Calculated properties

ωB97M-V/C-PCM//B3LYP-D4 run on the aqueous cleavage of the B-N bond of B(OH)2-NHBH2 (a cluster model of boron nitride) by H3PO4, 3 further explicit waters, etchant at 1 mol/L, associative path (remark: this method missed its lab check) finished: Gibbs free energy barrier at 25 °C (largest rise from the reactants or any preceding minimum) = 98.9 kJ/mol, log10 of the pseudo-first-order Eyring rate constant per bond in s⁻¹ at 25 °C and 1 mol/L etchant = -4.5
ωB97M-V/C-PCM//B3LYP-D4 run on wet-etch step in which HF in water breaks the Si-O bond of the SiO2 cluster model Si(OH)3-OSiH3, no further explicit waters, etchant at 1 mol/L, associative path (remark: this method missed its lab check) finished: Gibbs free energy barrier at 25 °C (largest rise from the reactants or any preceding minimum) = 101.2 kJ/mol, log10 of the pseudo-first-order Eyring rate constant per bond in s⁻¹ at 25 °C and 1 mol/L etchant = -4.9
ωB97M-V/SMD//B3LYP-D4 run on In–As bond cleavage in In(OH)2(H2O)-AsH2 (a cluster model of InAs) by HF2⁻ in aqueous solution, extra explicit waters: 3, etchant: 1 M, path: new group binds to the metal first (remark: this method missed its lab check; the metal has fewer neighbors than in many solids, so may react far more easily than its film; the metal may hold too few waters; ωB97M-V's barriers on metals are below measured ones) finished: free energy of activation ΔG_act (25 °C, max. rise from reactants or any prior minimum, even off-path) = 98.1 kJ/mol, log10 of the pseudo-first-order Eyring rate constant per bond in s⁻¹ at 25 °C and 1 mol/L etchant = -4.4
LC-ωPBE-D3(BJ)/SMD//B3LYP-D4 run on the aqueous cleavage of the In-Sb bond of InCl2(H2O)-SbH2 (a cluster model of InSb) by HCl, 3 further explicit waters, etchant at 1 mol/L, its parts already together, an alternative to the lowest path found, a path on which the metal first binds the new group (remark: this method missed its lab check; the metal has fewer neighbors than in many solids, so may react far more easily than its film; the metal may hold too few waters; ωB97M-V's barriers on metals are below measured ones) finished: Gibbs free energy barrier at 25 °C (largest rise from the reactants or any preceding minimum) = 74.7 kJ/mol
r2SCAN-D4/SMD//B3LYP-D4 run on oxidation of the Ge–Si bond in the SiGe cluster model Ge(SiH3)(OH)2-SiH3 by HOCl in aqueous solution, 3 more waters included explicitly, 1 mol dm⁻³ etchant, oxidation proceeds stepwise (remark: this method missed its lab check; ωB97M-V's barriers for Ge and SiGe are far above those from measured etch rates) finished: Gibbs free energy barrier at 25 °C (largest rise from the reactants or any preceding minimum) = 50.6 kJ/mol, log10 of the pseudo-first-order Eyring rate constant per bond in s⁻¹ at 25 °C and 1 mol/L etchant = 3.9
r2SCAN-D4/SMD//B3LYP-D4 run on aqueous cleavage of the Si-N bond of Si(NHSiH3)3-NH2 (a cluster model of silicon nitride) by H2O2 (keeping its O-O bond), 3 additional explicit H₂O, etchant at 1 mol L⁻¹, associative reaction path (remark: this method missed its lab check; ωB97M-V's Si-N barriers are far below those from measured etch rates) finished: Gibbs free energy barrier at 25 °C (largest rise from the reactants or any preceding minimum) = 44.2 kJ/mol, log10 of the pseudo-first-order Eyring rate constant per bond in s⁻¹ at 25 °C and 1 mol/L etchant = 5.0
ωB97M-V/C-PCM//B3LYP-D4 run on the aqueous cleavage of the Si-N bond of SiH(OH)2-NHSiH3 (a cluster model of silicon nitride) by H3PO4, 3 further explicit waters, etchant at 1 mol/L, associative path (remark: this method missed its lab check; ωB97M-V's Si-N barriers are far below those from measured etch rates) finished: Gibbs free energy barrier at 25 °C (largest rise from the reactants or any preceding minimum) = 49.8 kJ/mol, log10 of the pseudo-first-order Eyring rate constant per bond in s⁻¹ at 25 °C and 1 mol/L etchant = 4.1
PBE0-D3(BJ)/SMD//B3LYP-D4 run on the aqueous cleavage of the Si-N bond of Si(NHSiH3)(NH2)2-NHSiH3 (a cluster model of silicon nitride) by OH⁻, 3 further explicit waters, etchant at 1 mol/L, an alternative to the lowest path found, associative path (remark: this method missed its lab check; ωB97M-V's Si-N barriers are far below those from measured etch rates) finished: Gibbs free energy barrier at 25 °C (largest rise from the reactants or any preceding minimum) = 61.6 kJ/mol